Calculations on Ir4Sn7Ge (P-43m, no. 215) with r²SCAN yield a mean interband contribution to Im ε between 800 and 2500 nm of 25.5, an average C_abs/V of a small sphere in water (λ = 700–1350 nm) of 6.4 μm² per μm³ and an average C_abs/V of a small sphere in water (λ = 400–700 nm) of 20.1 μm² per μm³.
Calculations on LiCuIn2Te4 (I-4, no. 82) with HSE06 with spin-orbit coupling yield a calculated band gap of 1.31 eV.
With rev-vdW-DF2, we obtain for WSiP3 (P-3m1) a net spin moment of 0.00 μB per atom.
With r2SCAN+rVV10, we obtain for 2H-carborundum (P6_3mc, no. 186) (temperature: 300) a κL,c(300 K) from DFT (r2SCAN) + phonon BTE of 442.88 W/m·K. Experimentally, SiC (4H, P63mc) has a thermal conductivity of 345 W/(m K) (single crystal, along c, 300 K, semi-insulating).
With PBEsol, we obtain for Zr7TiNi4 (Imma, no. 74) an incompressibility of 131 GPa.
With r²SCAN, we obtain for CaCuNiO4 (Pnma, no. 62) (remark: the magnetic order is undecided) a net spin moment of 0.14 μB per atom.
With r2SCAN+rVV10, we obtain for Na3AgTe2 (Ibam, no. 72) an E_form of -0.81 eV/atom.
Calculations on Na2NiSnO4 (C2/m, no. 12) with r2SCAN+U yield an incompressibility of 116 GPa.